Simulation summary

compound  case  theory  remark  result
gas-phase reaction GaH2(OiPr) → GaH(OiPr) + H  -  ωB97M-V//PBE0-D3(BJ)  not checked against measurements  BDE at 298 K 332.6 kJ mol⁻¹; ΔG_rxn at 298 K and 1 bar 298 kJ mol⁻¹; ΔG_rxn at 500 K and 1 bar 275 kJ mol⁻¹; ΔG_rxn at 700 K and 1 bar 250 kJ mol⁻¹
gas-phase reaction ZnCl(NEtMe) → Zn(NEtMe) + Cl  -  r2SCAN-D4//PBE0-D3(BJ)  -  BDE at 298 K 443.1 kJ mol⁻¹
gas-phase reaction HfCp2(OMe)2 → HfCp2(OMe) + OMe  -  ωB97M-V//PBE0-D3(BJ)  not checked against measurements  BDE at 298 K 414.2 kJ mol⁻¹; ΔG_rxn at 298 K and 1 bar 362 kJ mol⁻¹; ΔG_rxn at 500 K and 1 bar 326 kJ mol⁻¹; ΔG_rxn at 700 K and 1 bar 290 kJ mol⁻¹
gas-phase reaction PtBr2 → PtBr + Br  -  CCSD(T)//PBE0-D3(BJ)  not checked against measurements; spin-orbit coupling is treated only roughly; the program warned about an electronic state  BDE at 298 K 284.2 kJ mol⁻¹
gas-phase reaction Si(GeH3)(OMe)3 → Si(OMe)3 + GeH3  -  PBE0-D3(BJ)  -  BDE at 298 K 311.8 kJ mol⁻¹; ΔrS(298 K, 1 bar) 159 J/(mol K)
gas-phase reaction Si(vinyl)(NMe2)3 → Si(NMe2)3 + vinyl  -  PBE0-D3(BJ)  not checked against measurements  BDE at 298 K 405.5 kJ mol⁻¹; ΔrS(298 K, 1 bar) 195 J/(mol K)
gas-phase reaction Ru(iPr-amd)2(CO)2 → Ru(iPr-amd)(CO)2 + iPr-amd  iPr-amd: N,N'-diisopropylacetamidinato  ωB97M(2)//PBE0-D3(BJ)  not checked against measurements  BDE at 298 K 350.2 kJ mol⁻¹
the gas-phase reaction MoCpMe(CO)3 → MoCp(CO)3 + Me  -  ωB97M(2)//PBE0-D3(BJ)  -  BDE at 298 K 204.7 kJ mol⁻¹
the gas-phase reaction InH2(NEt2) → InH(NEt2) + H  -  ωB97M(2)//PBE0-D3(BJ)  not checked against measurements  BDE at 298 K 300.9 kJ mol⁻¹
gas-phase reaction AlH(NMe2)2 → AlH(NMe2) + NMe2  -  PBE0-D3(BJ)  not checked against measurements  BDE at 298 K 360.0 kJ mol⁻¹; ΔrS(298 K, 1 bar) 189 J/(mol K)
gas-phase reaction GaMe → Ga + Me  -  CCSD(T)//PBE0-D3(BJ)  not checked against measurements  BDE at 298 K 259.7 kJ mol⁻¹
the gas-phase reaction GeCl2(NH3) → GeCl2 + NH3  -  PBE0-D3(BJ)  not checked against measurements  BDE at 298 K 87.9 kJ mol⁻¹; ΔrS(298 K, 1 bar) 133 J/(mol K)
gas-phase reaction PtCp2 → PtCp + Cp  -  CCSD(T)//PBE0-D3(BJ)  not checked against measurements  BDE at 298 K 342.0 kJ mol⁻¹
the gas-phase reaction Ir(CO)3(NO) → Ir(CO)3 + NO  -  PBE0-D3(BJ)  not checked against measurements  BDE at 298 K 184.6 kJ mol⁻¹; ΔrS(298 K, 1 bar) 178 J/(mol K)
gas-phase reaction SnCl2(NMe2)2 → SnCl(NMe2)2 + Cl  -  PBE0-D3(BJ)  -  BDE at 298 K 345.6 kJ mol⁻¹; ΔrS(298 K, 1 bar) 149 J/(mol K)
the gas-phase reaction AsHMe2 → AsMe2 + H  -  CCSD(T)//PBE0-D3(BJ)  -  BDE at 298 K 303.7 kJ mol⁻¹